- N1 Ta1 in P6̄2m, #189, Co in an interstitial position: r2SCAN meta-GGA Co Bader charge -0.49 e, local magnetic moment on Co 0 μB, trace of the relaxation volume tensor 12.7 Å³, shortest cobalt-nitrogen distance 1.91 Å, shortest cobalt-tantalum distance 2.12 Å
- Si, complex of a Sb substitutional and a Bi substitutional, total spin moment of 1 μB in the +1 charge state and 0 μB in the 0 charge state: r2SCAN + one-dimensional multiphonon theory with HSE06 coupling (remark: it has rearranged away from the named sites; the pair isn't bound at some charges; one vibration describes it poorly; from an extrapolated curve; such values missed their lab check badly, and real capture can be far faster) hole-capture cross section of the 0 charge state at 300 K, direct multiphonon process 1.3e-16 cm²
- Ge–H bond of the SiGe model cluster Ge(SiH₃)₃–H oxidized by aqueous CH3C(O)OOH in the presence of HF, 3 more explicit waters, c(etchant) = 1 mol/L, etchant preassembled, oxidation in one step: ωB97M-V/SMD//B3LYP-D4 (remark: this method missed its lab check) electronic energy of the reactant complex relative to the isolated reactants -26.4 kJ/mol, electronic energy of the post-reaction complex with respect to the separated reactants -388.1 kJ/mol
- Si₂Cl₆ adsorbate on Si-terminated CoSi₂(111) bearing 8.1 Cl atoms nm⁻², surface cell area 1.12 nm²: RPBE//rev-vdW-DF2 (remark: the same calculation in rev-vdW-DF2 missed its lab check on clean surfaces; the surface itself rearranges) adsorption energy (negative values indicate binding) 0.16 eV, ΔE_ads relative to the clean surface (positive = weaker adsorption) -0.21 eV
- amorphous Al2O3 with 7.2 OH per nm², surface O atom (bonded to H and Al, and to Hf of the adsorbate; level with the adsorbate-free surface's top heavy atom) beside intact adsorbed Hf(OiPr)4, coverage 0.45 per nm²: r2SCAN+rVV10 (remark: one small patch, and a learned potential made the glass; the surface is metastable, as it has a lower form) bonded O–H distance 0.96 Å, bonded O–Al distance 1.75 Å, O–Hf(ads) bond length 2.39 Å
- aqueous conversion of [Hf(C5H7O2)2(H2O)4]²⁺ (square antiprismatic, singlet, ligand bound by 4 carbonyl O) to [Hf(C5H7O2)2(H2O)3]²⁺ (capped trigonal prismatic, singlet, ligand bound by 4 carbonyl O), balanced by liquid water; ligand, in any protonation state: acetylacetonate: r2SCAN-D4/SMD//B3LYP-D4 with no outer waters (remark: not checked against measurements) standard Gibbs free energy change at 25 °C 4.9 kJ/mol
- α-quartz SiO2 in P3221, interstitial B, net spin 0 μB at charge +3 and 1 μB at charge +2: DD-r2SCAN (remark: one charge is never the lowest (negative U); an unsure charge correction; the carrier changes its orbital on the way; one vibration describes it poorly; such barriers missed their lab check, and real ones can be far lower) classical hole capture barrier at charge +2 from the configuration coordinate diagram 0.38 eV
- clean p(2×2)-reconstructed Si₀.₅Ge₀.₅(100) surface with asymmetric dimers, N atom (in C2H6N; bonded to 2 C, and to Si of the surface) of reacted Sn(NMe2)4 (split into C6H18N3Sn (on Ge and Si) and C2H6N (on Si)), surface concentration Γ = 0.82 nm⁻²: PBEsol ΔSCF on r2SCAN+rVV10 geometries (remark: its lab check passed, but had no case like this; one random arrangement of the alloy; other products may be lower) N 1s binding energy (referenced to the vacuum level of the adsorbate-free surface, calibrated to one measured line) 403.29 eV
- polar orthorhombic Hf₀.₇₅Zr₀.₂₅O₂ (space group 29) with a cation-site Ge fraction of 3.12%, zero stress, one Hf₂₃Zr₈GeO₆₄ special quasirandom structure (SQS): GGA-PBEsol (remark: not checked against measurements) cell length a 5.245 Å, lattice parameter b 5.017 Å, unit-cell parameter c 5.044 Å
- fully strained Si₀.₅Ge₀.₅ epilayer on (001)-oriented silicon, Ge atom (bonded to 3 Si at 2.40 to 2.55 Å; 2.1 Å from the defect's centre; 7.7 Å into the Si0.5Ge0.5 from the other interface) at a Si vacancy (charge 0; 7.7 Å into the Si0.5Ge0.5 from the interface) in a stack: HSE06 ΔSCF (remark: atoms' shifts narrowly missed their lab check; one small model of the interface) XPS binding-energy shift of Ge 2p from the same atom's defect-free value -0.08 eV
- N1 Ta2 in P3̄m1, #164, freestanding 0.79-nm-diameter nanowire oriented along the [0001] direction, 18-atom Ta₁₂N₆ repeat unit: r2SCAN meta-GGA (remark: magnetic here, unlike the bulk, perhaps spuriously) mean bond-length relaxation (d_relaxed − d_ideal)/d_ideal from the ideal cut -3.2 %, largest center-to-center distance between atoms across the nanowire 6.6 Å
- bare (0001) surface of β-Si₃N₄ in a reconstructed form, one impact of a neutral 5 eV H atom, normal incidence, aim offset 0.1 Å from the highest Si atom, miss distances 0.10 Å from Si 0.6 Å under the top and 1.66 Å from N at the top, slab 0 K: PBEsol molecular dynamics (remark: not checked against measurements; one trajectory, not a mean) number of slab bonds that remain broken 0.00
- 4H-SiC in P6₃mc, #186, Ru incorporated on the Si sublattice, 4H polytype, charge -1, spin 1/2, on the hexagonal site of Si, about Cs symmetry, nucleus: C with 4 Si at 1.88 to 1.90 Å, 4.77 Å from the atom with the most spin: r2SCAN on HSE06 geometries Voronoi spin population of the atom 0.014 electrons
- Mg atom occupying an Ta site in amorphous Ta₇₅Si₂₅, mean across local environments, one per site: PBEsol on r2SCAN geometries (remark: not checked against measurements; a learned potential made the glass) substitutional defect formation energy (bulk Mg and bulk Ta reservoirs) 1.09 eV
- baddeleyite (ZrO₂), complex of La incorporated on the Zr sublattice and Cl incorporated on the O sublattice, lowest-energy configuration for each charge state: HSE06 hybrid DFT (remark: not checked against measurements) minimum principal component of the elastic dipole tensor, charge state +2, Fermi level at the valence band maximum (positive for expansion) 18.7 eV, middle of the three eigenvalues of the elastic dipole P, charge state q = +2, Fermi level pinned at the VBM, P > 0 for expansion 29.3 eV, highest principal component of the elastic dipole tensor, P_max (charge state +2, Fermi level at the valence band maximum, positive for expansion of the host) 32.6 eV
- C1 Nb1 in Fm3̄m, #225, vacancy-mediated migration of Mg, substitutional on the Nb site, paired with V_Nb: optB86b-vdW on r2SCAN geometries (remark: not checked against measurements) vacancy–solute binding energy, positive for attraction -0.09 eV
- amorphous MgAl2O4, one H2 molecule: transition-state theory on r2SCAN on r2SCAN+rVV10 geometries (remark: not checked against measurements; a learned potential made the glass; uncertain by an order of magnitude or more; a real film may be far more permeable; in some cells a lower path may be missing) log10 of the permeability coefficient in mol/(m·s·Pa) at infinite dilution and 25 °C, median over 5 simulation cells -48.7, log10 of the permeability coefficient in mol/(m·s·Pa) at infinite dilution and 200 °C, median over 5 simulation cells -35.7, log10 of the permeability coefficient in mol/(m·s·Pa) at infinite dilution and 400 °C, median over 5 simulation cells -29.1
- Ge(110), with one H on each top Ge atom, after replacing 8.8 H per nm² by Br, removal of one surface atom as GeBr2(g), 1.36 nm² cell: r2SCAN+rVV10 (remark: not checked against measurements; a rebuilt layer, which a real surface needn't reach; an upper bound) lowest-energy removal cost among the sites examined, any ligands taken off the surface 2.84 eV
- BPSG dielectric containing three boron and two phosphorus atoms per 14 silicon atoms (represented by Si₂₈B₆P₄O₇₅), reaction P=O + HCl → P(Cl)-OH of one molecule with one P=O bond, at one 1.46 Å bond picked as typical, with the attacked P bonded to 4 O, and the double bond's O to 1 P: r2SCAN+rVV10 (remark: the glass is a bond-switching model) computed gamma-point energy gap of the simulation cell before exposure to the molecule 5.77 eV
- gas-phase reaction CH3CH2N(CH3)CH3 → CH3CH2NCH3 + CH3: a collision-limit estimate on PBE0-D3(BJ) with Lindemann falloff (remark: not checked against measurements) log10 of the upper limit to the rate constant in s⁻¹ at 300 °C in 100 Pa of N₂ -9.1
- gaseous Fe(C6H6)(C4H6), name: (benzene)(butadiene)iron: binary-encounter-Bethe (BEB) theory on G0W0 levels//ωB97X-D3(BJ) (remark: not checked against measurements) electron-impact ionization rate constant (Maxwellian EEDF, Te = 2 eV) 1.9e-15 m³/s, electron-impact ionization rate constant (Maxwellian EEDF, Te = 3 eV) 1e-14 m³/s, electron-impact ionization rate constant (Maxwellian EEDF, Te = 5 eV) 5.1e-14 m³/s, electron-impact ionization rate constant (Maxwellian EEDF, Te = 10 eV) 2.3e-13 m³/s
- Zn(CH₃)₂ + SiH₄ → Zn(SiH₃)(CH₃) + CH₄ (silylation, gas phase): ωB97M-V//ωB97X-D3(BJ) (remark: not checked against measurements) reaction free energy ΔG at 400 °C and 1 bar -38.6 kJ/mol
- N1 Ti1 in Fm3̄m, #225, ordered alloy formed by replacing 1 out of every 8 N atoms with Si, neutral Ti8N7Si cell of symmetry Fm-3m: r2SCAN meta-GGA average lattice parameter a referred to the host unit cell 4.350 Å
- zinc blende BN, Fe in an interstitial position, net charge: +1, unpaired electrons: 1: r2SCAN meta-GGA (remark: rough, as an atom is too loosely held to be harmonic) on-site IFC of Fe (softest axis) 42.6 eV/Å², middle eigenvalue of the on-site force-constant matrix of Fe 49.9 eV/Å², on-site force constant of Fe along the stiffest direction 53.6 eV/Å²